formula  space group  case  functional  result
BaTi2HfO6  P4/mmm, No. 123  in the SrTi2HfO6 lattice  PBE  density of states within about 0.2 eV of the Fermi level 0.472 states/eV per atom
HfTe2 (hafnium ditelluride)  P-3m1, No. 164  -  PBE+D3(BJ)  density of states within about 0.2 eV of the Fermi level 0.295 states/eV per atom; mean Fermi velocity 5.126 10⁵ m/s